DFT results

r²SCAN+rVV10 predicts that P63/mmc Re(10-10) on Pnma Co2Si(101), fit 2 has a work of separation (WoS) of 5.59 J/m², a shortest distance across the interface of 2.30 Å and a contact potential difference Φ(film) − Φ(substrate) of -0.155 eV. r²SCAN+rVV10 gives Fm-3m NaCl(100) on P4_2/mmc PtS(110), coincidence cell 2 a work of separation (WoS) of 0.307 J/m², a shortest distance across the interface of 2.61 Å and an interface dipole of -1.19 eV. r²SCAN+rVV10 gives I4/mmm NbGa3(001) on Fm-3m SrS(100) (remark: this method failed a lab check: work of separation) a work of separation (WoS) of 0.668 J/m². r²SCAN+rVV10 with HSE06 band edges predicts that Ru(0001) on GeO2(110) (rutile structure) has an n-type Schottky barrier of 1.17 eV. DFT (r2SCAN) predicts that LiZnBe5BO8 [P-42m] has a mass density of 3.58 g/cm3, an energy above the lowest-energy combination of other phases of 63 meV atom⁻¹ and an atomization energy per atom of 5.83 eV per atom. DFT (r2SCAN) predicts that the Pt3In2Sn(0001) surface [P6/mmm, No. 191] has a surface energy of 0.8 J/m². DFT (PBEsol) predicts that TaCrBe [Imma, No. 74] has an E_form of -0.1 eV per atom. r²SCAN+rVV10 with HSE06 band edges predicts that P-3m1 Mg3Sb2(0001)/Fd-3m Ge(110), coincidence cell 2 has a valence-band offset (film minus the substrate) of -0.413 eV and a conduction-band offset (film minus the substrate) of -0.566 eV.